Experiment gives Ga2Se3 (phase not stated) a formation enthalpy of -406 kJ/mol. When monoclinic Ga2Se3 is calculated with HSE06 hybrid DFT, the formation enthalpy is -0.70 eV atom⁻¹.